| Formula | Space group | System | Functional | Remark | Result |
|---|---|---|---|---|---|
| amorphous indium gallium zinc oxide with an atomic ratio of In:Ga:Zn = 2:1:3 | - | O atom (bonded to 3 In and 1 Zn at 2.02 to 2.24 Å), pristine, quenched model 4 | LAK on r2SCAN geometries | such values missed their lab check; a learned potential made the glass | quadrupole coupling C_Q of ¹⁷O 2.08 MHz |
| ZnEt2 adsorbed on bare anatase TiO2(001) | - | associative (non-dissociative) adsorption at 0.78 nm⁻² | ωB97M-V//r2SCAN+rVV10 | not checked against measurements; the real surface's reconstruction is left out; the surface is metastable, as it has a lower form; at best metastable, as a reacted form is lower in r2SCAN+rVV10; a bond of the surface opens | adsorption energy (negative if bound) -1.56 eV |
| [Cd(C3H2O4)(OH)(H2O)4]⁻(aq) | - | octahedral, singlet, ligand bound by 1 carboxyl O; ligand, in any protonation state: malonate | ωB97M-V/SMD//B3LYP-D4 with 12 explicit outer waters | - | total intrinsic atomic orbital charge on the outer waters -0.34 e |
| wurtzite AlN | P63mc | Ti on Al's site next to Y on Al's site, charge -1, spin 1, about Cs symmetry, nucleus: Al with 4 N at 1.85 to 1.92 Å, 2.87 Å from the atom with the most spin, mean of 2 alike | DD-PBE0 on HSE06 geometries | - | quadrupole coupling eQVzz/h of ²⁷Al 1.87 MHz; net spin on the atom (in its Voronoi cell) 0.020 electrons |
| free-standing HfO2 slab (parent phase: tetragonal P42/nmc, orientation: (112), cation layers: 10) | - | clean slab, indexed to a 3.6 × 3.6 × 5.2 Å bulk cell | one-shot HSE06 on r2SCAN+rVV10 orbitals and geometries | this method missed its lab check; it may have no barrier to the lower form; only metastable; the k-mesh can miss a band edge | ionisation energy (from the bulk band edge, mean of both faces) 8.03 eV |
| monoclinic ZrO2 | #14 | Co incorporated on the Zr sublattice, charge +2, spin 5/2, about C1 symmetry, nucleus: O with 1 Co at 1.99 Å and 3 Zr at 2.22 to 2.67 Å, 1.99 Å from the atom with the most spin | PBEsol on HSE06 geometries | a lower, rearranged state exists; the ground state is unsure; another electronic state than HSE06's | isotropic ¹⁷O hyperfine coupling a -6.14 MHz; axial ¹⁷O hyperfine coupling b (A∥ = a + 2b) -2.94 MHz; quadrupole coupling eQVzz/h of ¹⁷O -3.23 MHz; net spin on the atom (in its Voronoi cell) 0.195 electrons |
| clean Ti(0001) | - | ordered monolayer of the phosphonic acid C10H6F17O3P (R-PO(OH)2 → RPO3H* + ½ H2, R = 1H,1H,2H,2H-perfluorodecyl), areal density 2.69 nm⁻², 1-molecule supercell | rev-vdW-DF2 | not checked against measurements; r2SCAN+rVV10's magnetism here may be an artefact | work function of the uncoated surface 4.56 eV |
| one Cl atom on free-standing graphene with a divacancy whose 4 rim atoms each carry one H | - | - | transition-state theory on r2SCAN+rVV10 | not checked against measurements; the atom probably desorbs more easily than it passes; rough, by a factor of ten or more; no tunnelling | log10 of the rate of crossing the barrier through the sheet in s⁻¹ (from where it lands, 25 °C) -54.1; log10 of the prefactor for crossing the barrier through the sheet in s⁻¹ (from where it lands, 25 °C) 11.9; log10 of the rate of crossing the barrier through the sheet in s⁻¹ (from where it lands, 400 °C) -17.3; log10 of the prefactor for crossing the barrier through the sheet in s⁻¹ (from where it lands, 400 °C) 11.9 |
| 1T-HfS2 | P-3m1 | interstitial Pd, with the pure elements as reservoirs | HSE | a lower state may be missing; a hybrid suits this metal reservoir poorly; not checked against measurements | formation energy with Fermi level in mid gap -0.05 eV; most stable charge with Fermi level in mid gap 0.00 e; formation energy with Fermi level at valence band top (charge +2) -1.41 eV; formation energy with Fermi level at valence band top (charge +1) -0.81 eV; formation energy with Fermi level at valence band top (charge 0) -0.05 eV |
| amorphous indium gallium zinc oxide with an atomic ratio of In:Ga:Zn = 3:1:1 | - | In atom (bonded to 5 O; 2.65 Å from the defect) at an O vacancy (charge 0; the missing O was bonded to 3 In and 1 Zn; nearest metals In at 2.0 Å, In at 2.1 Å, Zn at 2.5 Å, In at 2.7 Å and Zn at 2.9 Å) | HSE06 on r2SCAN geometries | such values missed their lab check, which had only other elements; a learned potential made the glass; it may ionize in a larger cell | quadrupole coupling C_Q of ¹¹⁵In -304 MHz |
| aqueous cleavage of the Si-O bond of Si(CH3)2-O in the ring Si(CH3)2O(SiH2O) (a cluster model of a low-k organosilicate) by OH⁻ | - | with 3 extra water molecules treated explicitly, 1 mol L⁻¹ etchant, direct pathway involving no adduct | DLPNO-CCSD(T)/CBS//B3LYP-D4 plus ωB97M-V/SMD solvation | this method missed its lab check | Gibbs energy barrier at 25 °C (largest rise from the reactants or any minimum reached first) 39.8 kJ/mol; log10 of the Eyring rate per bond in s⁻¹ (25 °C, 1 mol/L of etchant) 5.8 |
| amorphous Ta2O5 with a surface OH concentration of 4.7 per nm² | - | reaction O-Ta(NMe2)4* + H2O → O-Ta(NMe2)3(OH)* + HNMe2 (co-reactant's ligand exchange; following O-H* + Ta(NMe2)5 → O-Ta(NMe2)4* + HNMe2; the grafted Ta is bonded to one O and one OH of the surface), cell cross-section 1.27 nm² parallel to the surface | rev-vdW-DF2//r2SCAN+rVV10 | r2SCAN+rVV10 missed its lab check on barriers; a barrierless path may exist; one patch of a glass that a learned potential made; the path ends above the lowest product, and the step's own rise may be far lower | overall barrier (largest rise from any state to a later one, desorption included) 0.81 eV |
| 2nd intermediate of water cleaving the Si–O bond of Si(OH)2F–OSi(OH)3 (cluster model, SiO2) in aqueous solution | - | 4 further explicit waters, in pure water, associative path; at this point: adduct | ωB97M-V/SMD//B3LYP-D4 | - | Si-O Wiberg bond order (bond to the leaving group) 0.65; intrinsic atomic orbital charge on the central Si 1.92 e; intrinsic atomic orbital charge on the leaving O -1.03 e |
| elementary step Ti(CH3)Cl3* ⟶ TiCl3* + CH3* on Al3Ti(110) (Al termination) precovered with 5.7 C2H5/nm² | - | 1.4 nm² of surface per periodic cell | harmonic transition-state theory on r2SCAN+rVV10//rev-vdW-DF2 | the same calculation in rev-vdW-DF2 missed its lab check on clean surfaces' barriers; the program warned about an electronic state; the layer rearranges into a higher form than its reference, and a lower one may exist; a lower path may have been missed; only an estimate, as no saddle converged; may be too fast, as any rise to the separated fragments isn't counted | log10 of the reaction probability per collision from the gas (300 °C, if the layer doesn't block it) -16.3 |
| α-Al2O3 | R-3c | Tc on Al's site, charge 0, spin 1, about C1 symmetry, nucleus: Tc with 6 O at 2.00 to 2.06 Å, part of the defect and with the most spin | DD-PBE0 on HSE06 geometries | transition-metal guests' couplings missed their lab check; the orbital term is left out, and may be large | isotropic ⁹⁹Tc hyperfine coupling a -389 MHz; axial ⁹⁹Tc hyperfine coupling b (A∥ = a + 2b) 73.9 MHz |
| hydroxylated (101) face of α-cristobalite (SiO2) bearing 4.9 Q³ silanols per nm² | - | etch step (*O)3Si(SH) + HF(g) + H2O(g) → (*O)3SiF + H2O(g) + H2S(g) (HF replacing SH, with H2O as the proton's relay), computational cell spanning 1.63 nm² in the surface plane | transition-state theory on r2SCAN+rVV10 | this method missed its lab check on barriers | log10 of the rate constant of crossing the barrier in s⁻¹ (from the adsorbed state, 25 °C) -7.9; log10 of the rate constant of crossing the barrier in s⁻¹ (from the adsorbed state, 250 °C) 0.5; log10 of the rate constant of crossing the barrier in s⁻¹ (from the adsorbed state, 600 °C) 5.0 |
| the reaction Ni(CH2CHCH2)2* → Ni(CH2CHCH2)* + CH2CHCH2* on Si-terminated NiSi2(111) precovered with 15.6 Ni per nm² | - | 1.15 nm² cell | harmonic transition-state theory on optB88-vdW//rev-vdW-DF2 | the same calculation in rev-vdW-DF2 missed its lab check on clean surfaces' barriers; an earlier saddle may be higher | log10 of the backward rate constant in s⁻¹ (300 °C, per site at unit coverages) 11.0; log10 of the reaction probability per collision from the gas (300 °C) 0.0 |
| 2H-MoS2 | - | Ir incorporated on the Mo sublattice | DD-RSH-CAM | spin-orbit coupling matters here, and is left out; less sure for a partly filled d or f shell | transition level below conduction band (0/-1) 0.59 eV |
| SiC | P63mc | Mg on Si's site at the C core of the basal 30° Shockley partial, 4H polytype, Burgers vector 1/3⟨1-100⟩, line along ⟨11-20⟩, glide plane (0001), core structure: glide set, with its core atoms paired along the line, one defect per 12.3 Å of line | r²SCAN | not checked against measurements | transition level above the bulk valence band (0/-1, at the core) 0.63 eV; transition level above the bulk valence band (-1/-2, at the core) 1.47 eV; transition level above the bulk valence band (+1/0, in the bulk) 0.06 eV; transition level above the bulk valence band (0/-1, in the bulk) 0.43 eV; transition level above the bulk valence band (-1/-2, in the bulk) 0.89 eV |
| BP | #216 | Zr substituting for B at the (111) coherent twin boundary, rotation twin, q = +1 | HSE06 on r2SCAN geometries (VASP) | not checked against measurements; uncertain by about 0.005 eV from the potential step across the fault | segregation energy (on the site nearest the fault plane, negative if bound, from the side of the polar fault on which the guest's energy is lower) 0.245 eV; segregation energy (on the lowest site near the fault, negative if bound, from the side of the polar fault on which the guest's energy is lower) -0.071 eV |
| clean W(110) | - | C atom (bonded to 2 H and 2 C; C-C 1.51 to 1.52 Å) of intact adsorbed BuNH2, adsorbate coverage of 0.88 per nm² | r2SCAN ΔSCF on r2SCAN+rVV10 geometries | its lab check passed, but had no case like this | core-level C 1s binding energy (from the Fermi level, calibrated to one measured line) 284.90 eV |
| O vacancy near the amorphous ZrO2/amorphous SiO2 interface | - | site in the amorphous SiO2 film, 0.3 Å off interface 2, bonds to 1 silicon and 2 zirconium | HSE | one site in one model | net spin moment (charge state +1) 1 μB; shortest distance across the vacancy, Si-Zr (charge state +1) 3.05 Å; largest Hirshfeld spin of one atom, on Si (charge state +1) 0.49 μB |
| SiI4 adsorbed on Si-terminated HfSi(210) (axes b < c < a) | - | - | rev-vdW-DF2 | this method missed its lab check; an adsorbate has partly split; a pose with a barely broken bond is lower; some starts fell apart, so it may be short-lived | adsorption energy (negative if bound) -3.47 eV; formation energy (against HI(g), SiH4(g) and H2(g)) -6.14 eV |
| amorphous In-Ga-Zn oxide (In:Ga:Zn = 2:3:1) | - | In atom (with a share of the trapped electrons; neighbours O at 2.07, 2.12 and 2.17 Å; nearest metal In at 2.77 Å; 1.47 Å from the defect) at an O vacancy with one H 2.6 Å away (charge -1; as H on metal; the missing O was bonded to 3 In; the metals nearest to the vacant site are In at 1.5 Å, In at 2.0 Å, In at 2.3 Å, Ga at 3.1 Å and Zn at 3.2 Å) | r2SCAN ΔSCF | not checked against measurements; a learned potential made the glass; metals trap two of the electrons, and in HSE06 such forms are almost never as stable as charge +1; without the cell's charged background, about 0.2 eV higher per unit of positive charge | core-level In 3d binding-energy shift (relative to its element's mean in the defect-free film) -0.65 eV |
| V_Si defect near SiO2-covered Si(001) (model 3) | - | 2.1 Å into Si from interface 1, 4-fold Si-coordinated site | r²SCAN | one site in one model; one charge is only metastable; the defect moves or rebonds away from this site; includes a wider rearrangement of the stack; its rebonding leaves an atom further out short of a bond; the same calculation in HSE06 missed its lab check | transition level above valence band of Si (+2/+1) -0.21 eV; transition level above valence band of Si (-1/-2) 1.18 eV |
| GaAs(110) with one OH on each surface Ga atom and one H on each surface As atom | - | C atom (in C2H6In; bonded to 3 H and In; one of 2 alike) of the adsorbed product of the step O-H* + InMe3 → O-InMe2* + CH4, adsorbate coverage of 0.74 per nm² | r2SCAN ΔSCF on r2SCAN+rVV10 geometries | not checked against measurements; the surface is metastable, as it has a lower form; the product may have lower forms | core-level C 1s binding-energy shift (relative to C bonded to 3 H and In in gaseous InMe3) -1.13 eV; initial-state part of the C 1s shift (relative to C bonded to 3 H and In in gaseous InMe3) 0.13 eV; final-state (screening) part of the C 1s shift (relative to C bonded to 3 H and In in gaseous InMe3) -1.26 eV |
| ordered Hf0.5Zr0.5O2 | #7 | Co incorporated on the Hf sublattice, polar orthorhombic phase, Hf and Zr in alternate (001) planes, charge +1, spin 1, about C1 symmetry, nucleus: O with 1 Co at 1.88 Å, 1 Hf at 2.14 Å and 2 Zr at 2.15 to 2.30 Å, 1.88 Å from the atom with the most spin | r2SCAN on HSE06 geometries | a lower, rearranged state exists; the ground state is unsure | quadrupole coupling eQVzz/h of ¹⁷O -5.09 MHz; net spin on the atom (in its Voronoi cell) -0.033 electrons |
| crystalline AlP (F-43m) containing 6.25 C_P impurities per hundred P sites (1.5×10²¹ cm⁻³) | - | neutral dopants in a periodic supercell, lattice constants fixed at the undoped r2SCAN values, -43m site symmetry | r²SCAN | not checked against measurements | mean nearest-neighbor distance of C 2.015 Å; displacement of C from the lattice site 0.00 Å; mean nearest-neighbor distance of the replaced atom in the undoped host 2.372 Å |
| a-HfO2-coated a-InGaZnO4 | - | O atom (bonded to 3 Ga at 1.87 to 1.92 Å; 3.0 Å from the defect's centre; 4.6 Å into the amorphous InGaZnO4 from the other interface) at an O vacancy (charge +2; 6.5 Å into the amorphous InGaZnO4 from the interface) in a stack | PBEsol ΔSCF on HSE06 geometries | atoms' shifts narrowly missed their lab check; one small model of the interface | core-level O 1s binding-energy shift (relative to the mean line inside the amorphous InGaZnO4 without the defect) 1.19 eV; initial-state part of the O 1s shift (relative to the mean line inside the amorphous InGaZnO4 without the defect) 0.96 eV; final-state (screening) part of the O 1s shift (relative to the mean line inside the amorphous InGaZnO4 without the defect) 0.23 eV |
| rearranged form of fluorinated β-Ga2O3(010), with terminal F and bridging F | - | recoil ejection of O from the surface, PKA: O with 3 O–Ga bonds to the surface, depth from topmost atom: 1.75 Å, E_PKA = 9.664 eV, direction: outward normal, cell: 1.37 nm², temperature: 0 K, one trajectory | r2SCAN molecular dynamics | - | rise of the O (at 5.08 fs) 0.54 Å; rise of the O (at 10.68 fs) 1.07 Å; rise of the O (at 16.34 fs) 1.51 Å; rise of the O (at 25.75 fs) 2.03 Å; rise of the O (at 38.05 fs) 2.54 Å; rise of the O (at 53.85 fs) 3.04 Å |
| bixbyite-structure Y2O3(111) surface hydroxylated with 3.1 bridge-bonded OH per nm² | - | reaction O-H* + WF6 → O-WF5* + HF (first ligand exchange), cell cross-section 1.94 nm² parallel to the surface | rev-vdW-DF2//r2SCAN+rVV10 | not checked against measurements; other bonds change too | reaction energy (from the separated reactants to the separated products) -1.88 eV; reaction energy (from the separated reactants to the adsorbed products, before desorption) -2.79 eV; desorption energy of the gaseous product 0.91 eV |
| amorphous In-Zn oxide (In:Zn = 1:2) | - | O atom (bonded to 2 In and 2 Zn; 3.66 Å from the defect) at an O vacancy with one H 2.9 Å away (charge -1; as H on metal; the missing O was bonded to 1 In and 3 Zn; the metals nearest to the vacant site are Zn at 1.5 Å, Zn at 1.6 Å, Zn at 1.9 Å, In at 2.7 Å and In at 2.9 Å) | LAK on r2SCAN geometries | such values missed their lab check; a learned potential made the glass; metals trap two of the electrons, and in HSE06 such forms are almost never as stable as charge +1 | quadrupole coupling C_Q of ¹⁷O 2.42 MHz |